compound & space group & system & method & remark & result \\
\hline
O-vacancy defect in an a-In-La-O film composition of In:La = 5:1 (atomic) & - & O site coordinated to 4 In, mean of 4 sites & DFT-HSE06 & a learned potential made the glass; not checked against measurements; the RPA puts such levels lower in energy; some of its traps are shallow in r2SCAN, and may ionise in a larger cell; at some sites another trap is over 1 eV lower & transition level below conduction band (+2/0) -0.32 eV; transition level below conduction band (+2/0, after any downhill hop at each charge) -0.52 eV; transition level below conduction band (+2/0, with both charges kept at one site) -0.01 eV \\
oxygen vacancy (V_O) in amorphous indium gallium magnesium oxide with In:Ga:Mg = 1:1:1 & - & averaged over sites & HISS & a learned potential made the glass; not checked against measurements; at some sites another trap is over 1 eV lower & transition level below conduction band (+2/0) 0.64 eV; transition level below conduction band (+2/0, after any downhill hop at each charge) 0.51 eV; transition level below conduction band (+2/0, with both charges kept at one site) 0.77 eV \\
3R-MoS$_{2}$ & #160 & La-for-Mo substitution & DD-RSH-CAM & may be too deep; less sure for a partly filled d or f shell; a charge may not be stable; this method missed its lab check & transition level below conduction band (-2/-3) 0.25 eV \\
one Cl atom replacing one O atom in amorphous Ga-Zn oxide (Ga:Zn atomic ratio 1:5) & - & at the oxygen site bound to gallium at 1.80 and 1.82 Å and to zinc at 1.96 Å before defect formation & HISS & a learned potential made the glass; not checked against measurements; one site in one model; one of its charges may have a lower form; the ion has left its site, so it's more like an interstitial near a neutral vacancy; includes a lasting rearrangement of the glass & transition level below conduction band (+1/-1) -0.18 eV \\
F_O in a-InGaZnO$_{4}$ (cooling rate 270 K/ps) & - & O site originally coordinated by Ga (1.88 Å), two In (2.08 and 2.36 Å) and Zn (2.28 Å) & DD-PBE0 & a learned potential made the glass; not checked against measurements; one site in one model; one of its charges may have a lower form; includes a lasting rearrangement of the glass & transition level below conduction band (+1/-1) -0.11 eV \\